Calculated properties

CaGa₂Se₄ (001) (space group Fddd) by r²SCAN → E_surf 0.40 J m-2
KGeO(AsO₄) (space group Cmce), (001)-oriented surface by r²SCAN → E_surf 0.18 J m-2
BaLa₂Ta₂N₆ (101) (space group I4/mmm) by r²SCAN → E_surf 1.05 J m-2
CaGaP (001) (space group Pnma) by r²SCAN → E_surf 0.76 J m-2
Be₈Cd₇ZnSn₁₆P₃₂ (201) (space group P4̄) by r²SCAN (remark: may be polar) → E_surf 0.91 J m-2
Gd15Cu16ScO48 (space group R3), (11-20) surface by r²SCAN (remark: may be polar) → E_surf 1.25 J m-2
Y2RhGa8 (space group P4/mmm), (001) surface by r²SCAN → E_surf 0.85 J m-2
KMgBi (001) (space group P4/nmm) by r²SCAN → E_surf 0.14 J m-2
Mg₂IrCu₃ (112̄3) (space group R3̄m) by r²SCAN → E_surf 1.57 J m-2
double perovskite Sr₂GdRuO₆ (113̄) by r²SCAN → E_surf 1.20 J m-2
Zr₂CoCuSn₂ (213) (space group I4̄2d), spin-paired calculation by r²SCAN (remark: may be polar) → E_surf 1.95 J m-2
Sc2Hf2N3 (space group C2/m), (101) surface by r²SCAN → E_surf 1.66 J m-2
LaRhS₃ (001) (space group Pnma) by r²SCAN → E_surf 0.89 J m-2
ScSn₇O₁₆ (010) (space group Immm) by r²SCAN → E_surf 1.09 J m-2
V₄C₃ (010) (space group Cmmm) by r²SCAN → E_surf 2.23 J m-2
Ti₂NbSi (210) (space group P4₂/n) by r²SCAN → E_surf 2.29 J m-2
ZnIn2Te4 (space group I-4), (100) surface by r²SCAN → E_surf 0.38 J m-2
GaTi8N4 (space group I4/m), (210) surface by r²SCAN → E_surf 2.23 J m-2
Sc3BO6 (space group Pnma), (011) surface by r²SCAN → E_surf 1.48 J m-2
ScMgIn (112̄0) (space group P6̄2m) by r²SCAN → E_surf 1.12 J m-2
MnFe₄Ge (001) (space group Cmmm) by r²SCAN → E_surf 1.85 J m-2
B19 MoIr (100) by LDA → E_surf 3.03 J m-2
wurtzite-stannite Cu₂MgSnS₄ (010) by r²SCAN → E_surf 0.23 J m-2
BaYCuS₃ (130) (space group Cmcm) by r²SCAN+rVV10 → E_surf 0.65 J m-2